Computed values

Q: What does DFT (PBE) give for ordered In0.5Ga0.5P0.25Sb0.25As0.5 (space group C2, no. 5) (+1.5% uniaxial strain along [010], other dimensions held)?
A: The E(ε) − E(0) is 1.452 meV atom⁻¹ and the uniaxial tensile stress (negative in compression) is 1.209 GPa.

Task: estimate the DFT-LDA result for Fe2CoNi (space group P4/mmm, no. 123) (-0.75% uniaxial strain along [100]) (remark: doubtful: it includes the strain energy of another functional's geometry).
Answer: E(ε) − E(0) -1.436 meV atom⁻¹